According to r2SCAN+rVV10, a bilayer of α-In2Se3-type Ga2Te3 (fourfold side down) on α-In2Se3-type Ga2Te3 (fourfold side up) in AcBbA AbBcA stacking (stacking listed bottom to top, anions in uppercase) (remark: not checked against measurements; a layer's own planes slip at some shifts, so it may keep its form only by symmetry) has an energy relative to AcBbA BcCaB stacking of 88.36 meV per unit cell and an interlayer spacing between the facing atomic planes of 4.322 Å.